First-principles data

* monoclinic (P21/c) Hf0.25Zr0.75O2 with Ce on 3.12% of the cation sites, stress-free, one quasi-random Zr24Hf7CeO64 cell: HSE06 on r²SCAN+rVV10 geometries (remark: not checked against measurements) computed band gap (counting any defect levels) 4.10 eV
* gas-phase reaction Pb(OiPr)2 → Pb(OiPr) + OiPr: PBE0-D3(BJ) Pb-O distance to the leaving ligand in the reactant 2.090 Å, total Wiberg-Mayer bond order to the leaving ligand 0.79, relaxed force constant of the bond that breaks 241 N/m, Bader charge on the leaving ligand in the reactant -0.63 e, electronic dissociation energy to unrelaxed fragments 318 kJ/mol
* wurtzite AlN (P63mc), Li on Al's site next to Ti on Al's site, in its lowest form at each charge: r²SCAN (remark: not checked against measurements) relaxation volume (charge -2, Fermi level at the valence band top) 7.8 Å³, relaxation volume (charge -2, Fermi level at the conduction band bottom) -5.7 Å³, slope of the formation energy with tensile biaxial strain in the (001) plane (charge -2, Fermi level at the valence band top) -468 meV/%, slope of the formation energy with tensile strain under uniaxial stress along [100] (charge -2, Fermi level at the valence band top, minimum over orientations) -168 meV/%, slope of the formation energy with tensile strain under uniaxial stress along [100] (charge -2, Fermi level at the valence band top, maximum over orientations) -166 meV/%
* C2H3N in water, singlet; ligand, in any protonation state: acetonitrile: B3LYP-D4/C-PCM with 12 explicit outer waters mean number of hydrogen bonds donated to the outer waters 0.0, mean number of hydrogen bonds accepted from the outer waters 1
* Mo (No. 229), C bound to a monovacancy: RPBE on rescaled r²SCAN geometries (remark: not checked against measurements) log10 of the vacancies per host atom needed to trap half of the C (100 °C) -20.7, log10 of the vacancies per host atom needed to trap half of the C (400 °C) -11.7, log10 of the vacancies per host atom needed to trap half of the C (800 °C) -7.5
* ZnF* dissociation to Zn* and F* on the Rh(111) surface: rev-vdW-DF2 (remark: this method puts whole depositions too far uphill) reaction energy (each species adsorbed separately) 0.58 eV
* bare Si(001)-2×1 surface, reaction Ga (second layer) + Si (top layer) → Ga (top layer) + Si (second layer) (direct exchange between the top two layers; the two bonded atoms swap places directly, with no adatom or vacancy to help), 2.36 nm² surface cell: rev-vdW-DF2//r²SCAN+rVV10 (remark: not checked against measurements; a bare dimer is flat rather than buckled in some state) reaction energy -0.51 eV, reaction energy (to the product, at the best site found) -0.60 eV
* amorphous In-Ga-Zn oxide (In:Ga:Zn = 1:1:2), O atom (bonded to 2 Ga and 1 Zn; 2.60 Å from the defect) at an O vacancy holding one H (charge +1; as H on metal; the missing O was bonded to 2 Ga and 1 Zn; nearest metals Ga at 1.8 Å, Ga at 2.1 Å, Ga at 3.2 Å, Zn at 3.4 Å and Zn at 3.4 Å): HSE06 on r²SCAN geometries (remark: such values missed their lab check; a learned potential made the glass; includes a lasting rearrangement of the glass) quadrupole coupling C_Q of ¹⁷O 5.36 MHz
* amorphous SiO2 with 4.1 OH per 100 Å² of surface, H2 adsorbed on a full inhibitor layer of butylphosphonic acid (bound by BuPO3H2 + OH* → PC4H10O3* + H2O; 3.4 per nm²), 1.45 nm² supercell: HSE06-D3(BJ)//r²SCAN+rVV10 (remark: r2SCAN+rVV10 missed its lab check on layers' densities and losses; one patch of a glass that a learned potential made; the slab has a lower form) molecular adsorption energy (negative if bound) -0.14 eV
* self-trapped holes (a peroxide at charge +2) in amorphous In-Ga-Zn oxide (In:Ga:Zn = 1:3:2), on atoms within a few Å of an O site at the top of the valence band, originally bonded to Zn at 1.93 Å, Zn at 2.07 Å, In at 2.09 Å, Zn at 2.14 Å: HSE06 (relaxed in HSE06) (remark: a learned potential made the glass; not checked against measurements, and a related check on crystals missed; one site in one model) effective correlation energy U -0.36 eV
* non-crystalline InGaZnO4 formed by cooling at 3 kelvin per picosecond, O atom (bonded to 1 In, 1 Ga and 1 Zn; to 2 In, 1 Ga and 1 Zn without the defect; 2.50 Å from the defect) at an O vacancy (charge +2; the missing O was bonded to 1 In, 1 Ga and 2 Zn; nearest metals Zn at 1.8 Å, Zn at 1.8 Å, Ga at 2.7 Å, In at 3.0 Å and Zn at 3.0 Å): r²SCAN (remark: not checked against measurements; a learned potential made the glass; includes a lasting rearrangement of the glass; without the cell's charged background, about 0.2 eV higher per unit of positive charge; with the core hole its sign may differ) initial-state O 1s binding-energy shift (relative to its element's mean in the defect-free film) 0.25 eV, initial-state O 1s binding-energy shift (relative to the same atom without the defect) 0.21 eV
* AlN (wurtzite), Y content 33.3% of cation sites, (0001) thin film under -2% biaxial strain, one quasirandom Al32Y16N48 supercell: r²SCAN+rVV10 (remark: the same calculation in HSE06 missed its lab check) computed band gap (counting any defect levels) 3.24 eV
* gaseous Nb(NtBu)F2, name: (tert-butylimido)difluoroniobium: binary-encounter-Bethe (BEB) theory on Hartree-Fock orbitals with an ωB97M-V threshold (remark: not checked against measurements; Hartree-Fock's electronic state may differ from DFT's) electron-impact ionization rate coefficient (Maxwellian electrons, kT = 2 eV) 3.7e-16 m³/s, electron-impact ionization rate coefficient (Maxwellian electrons, kT = 3 eV) 2.8e-15 m³/s, electron-impact ionization rate coefficient (Maxwellian electrons, kT = 5 eV) 1.9e-14 m³/s, electron-impact ionization rate coefficient (Maxwellian electrons, kT = 10 eV) 1.1e-13 m³/s
* oxidative addition Ir(CH2CHCH2)(CO)2(g) + NH3(g) → IrH(CH2CHCH2)(NH2)(CO)2(g): ωB97M-V//ωB97X-D3(BJ) (remark: this method missed its lab check on transition metals' reaction enthalpies; a species has a lower, rearranged form) reaction enthalpy at 298 K 41.7 kJ/mol, Gibbs energy of reaction at 100 °C and 1 bar 99.2 kJ/mol, Gibbs energy of reaction at 200 °C and 1 bar 114.5 kJ/mol, Gibbs energy of reaction at 300 °C and 1 bar 129.5 kJ/mol, Gibbs energy of reaction at 400 °C and 1 bar 144.3 kJ/mol
* pyrite-type OsO2, r2SCAN-optimized geometry: LAK + Boltzmann transport with a constant mean free path (remark: not checked against measurements) transverse orbital magnetoresistance Δρ/ρ (averaged over three axes, with field times mean free path at 100 T nm) 1.2 %, transverse orbital magnetoresistance Δρ/ρ (averaged over three axes, with field times mean free path at 1000 T nm) 45 %, longitudinal orbital magnetoresistance Δρ/ρ (averaged over three axes, with field times mean free path at 100 T nm) 0.92 %, longitudinal orbital magnetoresistance Δρ/ρ (averaged over three axes, with field times mean free path at 1000 T nm) 27 %
* AlHMe2 adsorbed on Ru(0001), with a full layer of H in fcc hollows, non-dissociative adsorption, θ = 0.99 nm⁻²: r²SCAN+rVV10 (remark: not checked against measurements; counts from the monomer, though the vapour can be largely dimers; a bond of the surface opens) adsorption energy (negative if bound) -1.26 eV
* reaction MoS3(g) → MoS2(g) + S(g): ωB97M-V//ωB97X-D3(BJ) (remark: not checked against measurements) bond dissociation energy at 0 K 4.00 eV
* amorphous Si3N4 surface with 4.3 NH2 nm⁻² and 4.3 NH nm⁻², trichloro(cyclopentadienyl)hafnium adsorbed, 1.16 nm² supercell: rev-vdW-DF2//r²SCAN+rVV10 (remark: not checked against measurements; one patch of a glass that a learned potential made; the slab has a lower form) molecular adsorption energy (negative if bound) -1.28 eV
* m-HfO2, Rh_i defect, charge -1, atom: Rh with 4 O at 2.02 to 2.50 Å and 5 Hf at 2.55 to 2.83 Å, part of the defect: HSE06 ΔSCF on r²SCAN geometries (remark: such values missed their lab check, which had only other elements) core-level Rh 3d binding-energy shift (relative to Rh on Hf's site at charge -1) -4.43 eV
* gaseous FeI2(CO)2, name: dicarbonyldiiodoiron: B2GP-PLYP-D3(BJ)//ωB97X-D3(BJ) (remark: not checked against measurements; a ground state's spin is unsure) vertical ionization energy 8.51 eV, adiabatic ionization energy (the cation is rearranged) 8.56 eV
* gaseous Hf(BH4)4, from the crystal with space group P-43m, 1 formula unit per primitive cell, hypothetical packing copied from the Zr analogue: rev-vdW-DF2 dipole moment 0.00 D, lowest harmonic wavenumber 203 cm-1, mean Hf-B bond length 2.286 Å
* otherwise H-saturated Ge(001)(2×1), reaction B2H6(g) → BH3* + BH3(g) (dissociative adsorption; one BH3 stays on the Ge atom) at the two atoms of one dimer (bare Ge and bare Si), 2.56 nm² surface cell: r²SCAN+rVV10 length of the new B-Ge bond in the product 2.11 Å
* cleavage of the MoBr–CO bond in gas-phase MoBr(CO): B2GP-PLYP-D3(BJ)//ωB97X-D3(BJ) (remark: not checked against measurements) bond dissociation energy at 0 K 1.44 eV
* germanium (100)-(2×1) surface passivated with one OH and one H per dimer, OH groups in a line on one side of the dimer row, reaction O-H* + ZrCl4 → O-ZrCl3* + HCl (first ligand exchange), 1.28 nm² surface cell: rev-vdW-DF2//r²SCAN+rVV10 (remark: r2SCAN+rVV10 missed its lab check on barriers) activation barrier (from the adsorbed state) 0.79 eV, transition-state energy (relative to the separated reactants) -0.61 eV, reverse barrier (from the adsorbed products) 0.09 eV, overall barrier (largest rise from any state to a later one, desorption included) 0.81 eV